Computed values

| Crystal | Symmetry | Case | Functional | Remark | Result |
|---|---|---|---|---|---|
| WSe6ICl6 | P-1 | neutral chlorine on the selenium site (Cl_Se) (site 3 of 3), simulation box of 28 atoms | rMS-RPBEl | - | average DOS within approximately ±0.4 eV of the Fermi level 0.551 states/eV per atom |
| BaAgSbSe3 | P21/m | substitutional bismuth impurity at the antimony site (Bi_Sb), 1/4 substitution | r²SCAN+SOC | doubtful: it includes the strain energy of another functional's geometry | energy of substitution -0.2 eV |
| SrCa4S5(110) surface | C2/m | 11.4 Å slab | HISS | doubtful: it includes the strain energy of another functional's geometry | surface energy per unit area 1.1 J/m² |
| TiAl7 | Fm-3m | neutral Ti-on-Al antisite (next to 10 Al and 2 Ti), 32-atom cell, Ti-rich | GGA-PBEsol | - | formation energy -1.0 eV |
| Cd3InAlO6 | R3m | neutral cadmium vacancy (V_Cd) (site 3 of 3), simulation box of 33 atoms | TASK | - | total spin magnetic moment of the cell 2 μ_B; largest atomic spin magnetic moment 0.415 μ_B |
| Zr3RhCo2Ga3(10-10) surface | P-62m | 12.0 Å slab | r²SCAN | - | mean distance to the closest neighbouring atom 2.546 angstrom; slab thickness between the outermost nuclei 10.52 angstrom; minimum atomic pair distance r_min 2.470 angstrom |
| La2Ir2Al2Ga | C2/m | - | WC | - | average DOS within approximately ±0.4 eV of the Fermi level 0.610 states/eV per atom |
| Zr6FeSb2 | P-62m | Ti substituting for Zr (13-fold site), 5.56% Ti | GGA-PBEsol | - | average DOS within approximately ±0.4 eV of the Fermi level 0.965 states/eV per atom |
| SrNiH6 | R-3m | neutral hydrogen vacancy (V_H), 32-atom host supercell, chemical potentials taken from the elemental phases | HSE | doubtful: it includes the strain energy of another functional's geometry | formation energy 0.6 eV |
| Ti2Si | P63/mmc | (11-20) surface, 8.8 Å film | r²SCAN | - | E_vac − EF 4.3 eV |
| InGa2Al3P6 | P3m1 | neutral indium vacancy (V_In), 48-atom host supercell, chemical potentials taken from the elemental phases | PBEsol+D3(BJ) | doubtful: it includes the strain energy of another functional's geometry | formation energy 3.8 eV |
| Mg2AgInS4 | Cm | (010) surface, 10.1 Å film | HSE | - | electron affinity 3.9 eV |